Sr2Bi2O2Se3 (C2/m), +3% biaxial strain in the (001) plane | PBEsol+D3(BJ) | computed band gap 1.09 eV
lutetium trichloride (LuCl3) (P63/m) | HSEsol | computed band gap 5.08 eV
ordered Sc3Zr0.5Ti0.5O (Cm) | r2SCAN | computed band gap 0.00 eV
CoCu15 (P-6m2) | PBEsol+DMFT | computed band gap 0.00 eV
CdHfF6 (P4/mmm), P4/mmm order with 33% unlike pairs | r2SCAN (remark: doubtful: the gap is so narrow that the bands may be crossed or inverted) | computed band gap 0.03 eV
Na2InBiI6 (R3), -0.5% equibiaxial strain in (0001) | HSE06 | computed band gap 2.23 eV
YN2 (Fm-3m) | HSE06 | computed band gap 0.00 eV
Rb2Sc2Bi2Te (I4/mmm), fixed Rb2Sc2Bi2Se cell | optB88-vdW | computed band gap 0.00 eV